Simulation summary

KInS2 in Pna21, -1% biaxial strain in the (100) plane | DFT-r2SCAN | longest center-to-vertex distance in the S coordination polyhedron 2.495 Å | strain perpendicular to the (100) plane 0.928 %
Cu2CoSnS4 (CCoTS) in Fmm2, -3% uniaxial strain parallel to [010] | DFT-PBEsol | longest center-to-vertex distance in the S coordination polyhedron 2.472 Å | mean ε_trans 1.030 %
C4N5S3 in P-1, at 3 gigapascals | r2SCAN+D3(BJ) | longest center-to-vertex distance in the S coordination polyhedron 1.719 Å | volumetric change -11.28 %
Ge4SSe2Te in P2/m, at 1.5 gigapascals | DFT-r2SCAN | longest center-to-vertex distance in the S coordination polyhedron 2.773 Å | volumetric change -2.314 %